Calculated properties

## Zn5S2Se2Te (I-4m2, no. 119)
SCAN results
CBM effective mass: 0.14 m_0

## ordered NaCl0.6I0.4 (C2/m, no. 12), +1% isotropic strain within the (001) plane
DFT-PBE results
CBM effective mass: 0.35 m_0

## Sn5S9Se, sheet, +2% biaxial strain in its plane
DFT-PBEsol results
remark: doubtful
CBM effective mass: 0.37 m_0

## K2As4S7 (C2/c, no. 15), in the K2Sb4S7 lattice
DFT-r2SCAN results
CBM effective mass: 0.88 m_0

## rock salt CaSe, +1.5% strain along [110], no Poisson relaxation
DFT-PBEsol results
remark: doubtful
CBM effective mass: 0.38 m_0

## ordered Ge0.5Sn0.5O2 (F-43m, no. 216)
DFT (LDA) results
CBM effective mass: 0.28 m_0

## WMo3S6Se2 (Cm), at 3 GPa
DFT (LDA) results
remark: doubtful
CBM effective mass: 0.47 m_0

## BeCd2ZnSe4 (Pm, no. 6), +1.5% equibiaxial strain in (100), other strain components zero
revPBE results
CBM effective mass: 0.11 m_0

## Sr2ZrTiO6 (P4/mcc, no. 124), +3% isotropic strain within the (001) plane
DFT-PBEsol results
CBM effective mass: 0.73 m_0

## TaNb2AsO10 (Pm, no. 6), -3% [010] uniaxial strain
DFT-PBEsol results
remark: doubtful: the gap is so narrow that the bands may be inverted
CBM effective mass: 0.85 m_0

## ordered CdSe0.5Te0.5 (Pmn21, no. 31)
PBEsol+D3 results
CBM effective mass: 0.06 m_0

## KAgMnS2 (I-4m2, no. 119)
DFT-PBE results
remark: not the ground state
CBM effective mass: 1.83 m_0

## Ga2AlAs3 (P3m1, no. 156)
DFT-r2SCAN results
CBM effective mass: 0.08 m_0

## InGaAl2O6 (R3), +3% uniaxial strain along [11-20], other dimensions held
DFT (LDA) results
CBM effective mass: 0.29 m_0

## cubic perovskite CaHfO3 (Pm-3m)
MS2 results
CBM effective mass: 0.50 m_0

## W2Mo2S7Se (P3m1), -0.5% biaxial strain in the (0001) plane
GFN1-xTB (tight binding) results
CBM effective mass: 0.92 m_0

## demicheleite-(I) (BiSI) (Pnma)
AM05 results
CBM effective mass: 0.32 m_0

## MgZnO2 (P3m1)
r²SCAN+D4 results
CBM effective mass: 0.32 m_0

## trigonal Mg3As2, +2% equibiaxial strain in (10-10), other strain components zero
DFT-PBEsol results
CBM effective mass: 0.07 m_0

## cubic Rb2AgSbCl6
LDA (VWN) results
CBM effective mass: 0.34 m_0

## ordered Hf0.25Ti0.75O2 (P2/m, no. 10)
DFT-PBE results
remark: doubtful
CBM effective mass: 0.92 m_0

## half-Heusler TaFeSb (F-43m, no. 216)
PBE+U results
CBM effective mass: 0.34 m_0

## Li2GaAlO4 (C2221)
DFT-PBE results
CBM effective mass: 0.45 m_0

## YGa3O6 (R3, no. 146), -1% isotropic strain within the (0001) plane
DFT-PBE results
CBM effective mass: 0.29 m_0